Calculated properties

- (La, Ta)-codoped t-Hf0.5Zr0.5O2 (P42/nmc) with dopants on 6.25% and 6.25% of cation sites, respectively, stress-free, one quasi-random Hf14Zr14La2Ta2O64 cell: DFT (LDA) (remark: not checked against measurements) average high-frequency dielectric constant ε∞ 5.42
- Si-doped t-HfO2 (P42/nmc, 6.25% Si on cation sites), clamped to the polar phase's (111) plane at -1% biaxial strain, in its own lowest orientation, one quasi-random Hf30Si2O64 cell: DFT-PBEsol (remark: not checked against measurements; the tetragonal cell is distorted, and is tetragonal only on average) average high-frequency dielectric constant ε∞ 5.00
- HfO2:Cd (Pca2₁, 3.12% cation-site substitution, 1.56% of O sites vacant for charge balance), stress-free, one quasi-random Hf31CdO63 cell: DFT-PBEsol (remark: not checked against measurements) average high-frequency dielectric constant ε∞ 5.12
- (La, P)-codoped t-HfO2 (P42/nmc) with dopants on 9.38% and 9.38% of cation sites, respectively, stress-free, one quasi-random Hf26La3P3O64 cell: r2SCAN+rVV10 (remark: not checked against measurements; the tetragonal cell is distorted, and is tetragonal only on average) average high-frequency dielectric constant ε∞ 4.50
- charge-compensated La-doped tetragonal ZrO2 (P42/nmc) with La on 6.25% of cation sites and vacancies on 1.56% of O sites, clamped to the polar phase's (001) plane at 0% biaxial strain, in its own lowest orientation, one quasi-random Zr30La2O63 cell: DFT-r2SCAN (remark: not checked against measurements) average high-frequency dielectric constant ε∞ 4.98
- (Y, Ta)-codoped t-Hf0.5Zr0.5O2 (P42/nmc) with dopants on 6.25% and 6.25% of cation sites, respectively, stress-free, one quasi-random Hf14Zr14Y2Ta2O64 cell: DFT-HSE06 (remark: not checked against measurements; the tetragonal cell is distorted, and is tetragonal only on average) average high-frequency dielectric constant ε∞ 4.55
- charge-compensated Ga-doped tetragonal ZrO2 (P42/nmc) with Ga on 6.25% of cation sites and vacancies on 1.56% of O sites, clamped to the polar phase's (111) plane at 0% biaxial strain, in its own lowest orientation, one quasi-random Zr30Ga2O63 cell: DFT-r2SCAN (remark: not checked against measurements) average high-frequency dielectric constant ε∞ 4.99
- ZrO2:Ta,N (P21/c monoclinic) with 12.5% cation-site Ta and 6.25% anion-site N, stress-free, one quasi-random Zr28Ta4O60N4 cell: DFT (LDA) (remark: not checked against measurements) average high-frequency dielectric constant ε∞ 5.67
- HfO2 in the polar orthorhombic Pca2_1 structure with Gd replacing 12.5% and Ti replacing 6.25% of the cations, charge-balanced by vacancies on 3.12% of the O sites, stress-free, one quasi-random Hf26Gd4Ti2O62 cell: DFT-HSE06 (remark: not checked against measurements; the polar phase is strongly distorted) average high-frequency dielectric constant ε∞ 4.40
- HfO2 in the polar orthorhombic Pca2_1 structure with Y replacing 6.25% and Si replacing 3.12% of the cations, charge-balanced by vacancies on 1.56% of the O sites, stress-free, one quasi-random Hf29Y2SiO63 cell: DFT-PBEsol (remark: not checked against measurements) average high-frequency dielectric constant ε∞ 5.01
- Si-doped t-ZrO2 (P42/nmc, 6.25% Si on cation sites), clamped to the polar phase's (111) plane at -3% biaxial strain, in its own lowest orientation, one quasi-random Zr30Si2O64 cell: DFT-PBEsol (remark: not checked against measurements; the tetragonal cell is distorted, and is tetragonal only on average) average high-frequency dielectric constant ε∞ 5.38
- charge-compensated Sm-doped tetragonal HfO2 (P42/nmc) with Sm on 18.8% of cation sites and vacancies on 4.69% of O sites, stress-free, one quasi-random Hf26Sm6O61 cell: DFT (LDA) (remark: not checked against measurements; the tetragonal cell is distorted, and is tetragonal only on average; the cell is held, and may deform if free; nearer to cubic than to tetragonal) average high-frequency dielectric constant ε∞ 5.05
- P21/c Hf0.5Zr0.5O2 with 6.25% of the cations replaced by Ge, stress-free, one quasi-random Hf15Zr15Ge2O64 cell: DFT-PBEsol (remark: not checked against measurements) average high-frequency dielectric constant ε∞ 5.11
- HfO2 in the polar orthorhombic Pca2_1 structure with La replacing 6.25% and Si replacing 3.12% of the cations, charge-balanced by vacancies on 1.56% of the O sites, stress-free, one quasi-random Hf29La2SiO63 cell: DFT-PBEsol (remark: not checked against measurements; a more distorted form of the stress-free polar phase is lower) average high-frequency dielectric constant ε∞ 5.03
- polar orthorhombic (Pca21) ZrO2 with Y on 12.5% of the cation sites and Mo on 6.25% of the cation sites, stress-free, one quasi-random Zr26Y4Mo2O64 cell: DFT-HSE06 (remark: not checked against measurements) average high-frequency dielectric constant ε∞ 4.64
- monoclinic (P21/c) ZrO2 with La on 3.12% of the cation sites and Ta on 3.12% of the cation sites, stress-free, one quasi-random Zr30LaTaO64 cell: DFT (LDA) (remark: not checked against measurements) average high-frequency dielectric constant ε∞ 5.33
- tetragonal (P42/nmc) Hf0.5Zr0.5O2 with Al on 6.25% of the cation sites, Ga on 6.25% of the cation sites and compensating vacancies on 3.12% of the O sites, stress-free, one quasi-random Hf14Zr14Al2Ga2O62 cell: DFT-PBEsol (remark: not checked against measurements; the tetragonal cell is distorted, and is tetragonal only on average) average high-frequency dielectric constant ε∞ 5.07
- polar orthorhombic (Pca21) HfO2 with Cd on 6.25% of the cation sites and compensating vacancies on 3.12% of the O sites, stress-free, one quasi-random Hf30Cd2O62 cell: r2SCAN+rVV10 (remark: not checked against measurements) average high-frequency dielectric constant ε∞ 4.69
- P42/nmc-phase HfO2 with 3.12% O-site vacancies left uncompensated, clamped to the polar phase's (111) plane at +2% biaxial strain, in its own lowest orientation, Hf32O62 cell: DFT-PBEsol (remark: not checked against measurements; the tetragonal cell is distorted, and is tetragonal only on average) average high-frequency dielectric constant ε∞ 5.54
- tetragonal (P42/nmc) HfO2 with Sc on 12.5% of the cation sites and compensating vacancies on 3.12% of the O sites, clamped to the polar phase's (111) plane at 0% biaxial strain, in its own lowest orientation, one quasi-random Hf28Sc4O62 cell: r2SCAN+rVV10 (remark: not checked against measurements; the tetragonal cell is distorted, and is tetragonal only on average) average high-frequency dielectric constant ε∞ 4.68
- Zr-doped tetragonal HfO2 (P42/nmc, 25% cation substitution) with dopants sequentially filling adjacent cation planes perpendicular to the a axis of the polar phase, stress-free, Hf24Zr8O64 cell: DFT-r2SCAN (remark: not checked against measurements) average high-frequency dielectric constant ε∞ 4.82
- P42/nmc-phase ZrO2 (tetragonal), clamped to the polar phase's (101) plane at +2% biaxial strain, in its own lowest orientation: DFT (LDA) (remark: not checked against measurements) average high-frequency dielectric constant ε∞ 5.55
- charge-compensated La-doped tetragonal ZrO2 (P42/nmc) with La on 12.5% of cation sites and vacancies on 3.12% of O sites, clamped to the polar phase's (001) plane at 0% biaxial strain, in its own lowest orientation, one quasi-random Zr28La4O62 cell: r2SCAN+rVV10 (remark: not checked against measurements; the tetragonal cell is distorted, and is tetragonal only on average) average high-frequency dielectric constant ε∞ 4.99
- polar orthorhombic (Pca21) HfO2 with Pb on 6.25% of the cation sites and compensating vacancies on 3.12% of the O sites, stress-free, one quasi-random Hf30Pb2O62 cell: r2SCAN+rVV10 (remark: not checked against measurements) average high-frequency dielectric constant ε∞ 4.87
- charge-compensated Bi-doped tetragonal HfO2 (P42/nmc) with Bi on 12.5% of cation sites and vacancies on 3.12% of O sites, stress-free, one quasi-random Hf28Bi4O62 cell: DFT-HSE06 (remark: not checked against measurements; the tetragonal cell is distorted, and is tetragonal only on average) average high-frequency dielectric constant ε∞ 4.63
- polar orthorhombic (Pca21) HfO2 with Mn on 9.38% of the cation sites and compensating vacancies on 4.69% of the O sites, stress-free, one quasi-random Hf29Mn3O61 cell: r2SCAN+rVV10 (remark: not checked against measurements; the polar phase is strongly distorted) average high-frequency dielectric constant ε∞ 4.67
- ZrO2 in the polar orthorhombic Pca2_1 structure with La replacing 6.25% and Ga replacing 6.25% of the cations, charge-balanced by vacancies on 3.12% of the O sites, stress-free, one quasi-random Zr28La2Ga2O62 cell: r2SCAN+rVV10 (remark: not checked against measurements; the polar phase is strongly distorted) average high-frequency dielectric constant ε∞ 4.91
- monoclinic (P21/c) HfO2 with Ti on 25% of the cation sites, stress-free, one quasi-random Hf24Ti8O64 cell: DFT (LDA) (remark: not checked against measurements) average high-frequency dielectric constant ε∞ 5.57
- In-Nb co-doped m-ZrO2 (P21/c), 6.25 cat% In and 6.25 cat% Nb, stress-free, one quasi-random Zr28In2Nb2O64 cell: DFT-HSE06 (remark: not checked against measurements) average high-frequency dielectric constant ε∞ 4.57
- gadolinium–scandium co-doped tetragonal HfO2 (P42/nmc), on 6.25% and 6.25% of cation sites respectively, with 3.12% of O sites vacant as compensation, stress-free, one quasi-random Hf28Gd2Sc2O62 cell: DFT-PBEsol (remark: not checked against measurements; the tetragonal cell is distorted, and is tetragonal only on average) average high-frequency dielectric constant ε∞ 5.07
- monoclinic (P21/c) HfO2 with Pb on 3.12% of the cation sites and compensating vacancies on 1.56% of the O sites, stress-free, one quasi-random Hf31PbO63 cell: r2SCAN+rVV10 (remark: not checked against measurements) average high-frequency dielectric constant ε∞ 4.67
- monoclinic (P21/c) Hf0.5Zr0.5O2 with La on 12.5% of the cation sites, Ge on 6.25% of the cation sites and compensating vacancies on 3.12% of the O sites, stress-free, one quasi-random Hf13Zr13La4Ge2O62 cell: DFT-PBEsol (remark: not checked against measurements) average high-frequency dielectric constant ε∞ 5.08